- α-cristobalite SiO₂(101) with 4.9 single Si-OH groups per nm², reaction O-Ga(NMe2)2* + H → O-Ga(NMe2)(NMeCH2)* + H2 (hydrogen abstraction by a radical; following O-H* + Ga(NMe2)3 → O-Ga(NMe2)2* + HNMe2; the grafted Ga is bonded to one O and one OH of the surface), 1.63 nm² surface cell: rev-vdW-DF2//r²SCAN+rVV10 (remark: not checked against measurements) adsorption energy prior to reaction, negative for binding -0.10 eV, reaction energy from separated reactants to separated products -0.79 eV, E_rxn at the most stable site found (separated products vs. separated reactants) -0.89 eV, reaction energy ΔE, separated reactants → adsorbed products (before desorption) -0.65 eV
- product complex of the gas-phase ligand exchange SiH(N(CH3)2)3 + Zn(C2H5)2 → Si(CH2CH3)(N(CH3)2)3 + ZnH(C2H5), multiplicity: singlet: ωB97X-D3(BJ) Si–H separation for the bond that undergoes scission in the reaction 3.28 angstrom, Mayer bond order (MBO) of the Si–H bond cleaved during the reaction 0.02, Zn–C separation for the bond that undergoes scission in the reaction 3.81 angstrom, Mayer bond order (MBO) of the Zn–C bond cleaved during the reaction 0.00, r(Si–C) for the bond made in the reaction 1.87 angstrom, Si-C MBO (bond formed on reaction) 1.18
- amorphous indium gallium oxide with an atomic In:Ga ratio of 1:1, O atom (bonded to 1 In and 2 Ga; to 2 In and 1 Ga without the defect; 3.58 Å from the defect) at an O vacancy with one H 3.3 Å away (charge -1; as H on metal; the missing O was bonded to 1 In and 2 Ga; the metals nearest to the vacant site are In at 1.5 Å, Ga at 1.7 Å, Ga at 2.7 Å, Ga at 3.5 Å and In at 3.7 Å): LAK on r²SCAN geometries (remark: such values missed their lab check; a learned potential made the glass; metals trap two of the electrons, and in HSE06 such forms are almost never as stable as charge +1) ¹⁷O quadrupolar coupling constant C_Q 3.77 MHz
- the reaction Al(C2H5)3* → Al(C2H5)2* + C2H5* on Al-terminated Al3Ti(110) precovered with 10.0 Cl per nm², 1.4 nm² cell: r²SCAN+rVV10//rev-vdW-DF2 (remark: the same calculation in rev-vdW-DF2 missed its lab check on clean surfaces' barriers; the layer has a lower arrangement that the search missed; the surface itself rearranges; may include a further rebuilding of the surface; no saddle was found on the path) barrier along the proposed path, relative to the gas-phase reactant -0.41 eV
- a-InGaZnO (In:Ga:Zn = 1:1:4), In atom (bonded to 5 O; 2.74 Å from the defect) at an O vacancy holding two H (charge +2; as one H on metal and a hydroxyl; the missing O was bonded to 1 In, 1 Ga and 2 Zn; nearest metals Ga at 1.9 Å, Zn at 2.0 Å, In at 2.6 Å, Ga at 3.3 Å and Zn at 3.5 Å): HSE06 on r²SCAN geometries (remark: such values missed their lab check, which had only other elements; a learned potential made the glass; the structure isn't a minimum in HSE06) C_Q(¹¹⁵In) 290 MHz
- AlH(CH₃) on Al/Rh-terminated RhAl(110) with 3.0 preadsorbed PF₃ per nm², surface cell area 1.01 nm²: RPBE//rev-vdW-DF2 (remark: the same calculation in rev-vdW-DF2 missed its lab check on clean surfaces; a bond is so stretched that an adsorbate may be little more than its pieces) ΔE_form with Al(s) and CH₄(g) as reference states -0.62 eV, ΔE_ads relative to the clean surface (positive = weaker adsorption) 0.33 eV
- post-reaction complex for the gas-phase ligand metathesis NiCl₂ + SiH₂I₂ → NiClI + SiH₂ClI, triplet state: PW6B95-D3(BJ)//ωB97X-D3(BJ) (remark: not checked against measurements) 298 K enthalpy referenced to the isolated reactants -80.2 kJ mol⁻¹
- bilayer of ZrSSe (Se-Zr-S from the bottom) on ZrSSe (S-Zr-Se from the bottom) sliding from AbC AcB to AbC BaC stacking, bottom-up stacking notation, uppercase anions: r²SCAN+rVV10 (remark: this method missed its lab check) width of a shear stacking boundary according to the Frenkel-Kontorova model 4.53 nm
- single layer of WSe₂, one impact of a neutral 5 eV H atom, normal incidence, on a line 0.51 Å from Se at the top and 1.48 Å from W 1.7 Å below the top, slab at 0 K, depth measured down from the highest host atom, negative above it: r²SCAN molecular dynamics (remark: one trajectory, not a mean) E_kin,proj(t = 0.3 fs) 5.04 eV, E_kin,proj(t = 2.3 fs) 5.07 eV, E_kin,proj(t = 4.3 fs) 5.06 eV, E_kin,proj(t = 6.4 fs) 4.39 eV, E_kin,proj(t = 7.8 fs) 1.39 eV, E_kin,proj(t = 9.3 fs) 3.95 eV
- zincblende AlN with 8.33% of the anion sites occupied by As, fully relaxed Al₄₈N₄₄As₄ supercell: GGA-PBEsol (remark: not checked against measurements) energy referenced to the wurtzite polymorph 40.8 meV per formula unit
- W (space group Im3̄m), freestanding 4.94-nm-thick (110)-oriented thin film, 22-atomic-layer-thick film: PBEsol on rescaled r²SCAN geometries g(E_F), electronic density of states per atom at the Fermi level 0.504 states/(eV atom)
- wurtzite GaN with 16.7% Mg and 16.7% Ti on the cation sublattice, (0001)-oriented film at 0% epitaxial strain, biaxial, one Ga₃₂Mg₈Ti₈N₄₈ special quasirandom structure, uniform switching through the hexagonal layered (h-BN-type) phase: DFT-LDA (remark: the same calculation in r2SCAN+rVV10 missed its lab check; real films switch at far lower fields) intrinsic coercive field from the maximum slope of the switching path, forward 28.0 MV/cm, backward-switching intrinsic E_c, from the steepest gradient of the energy–polarization path 28.1 MV/cm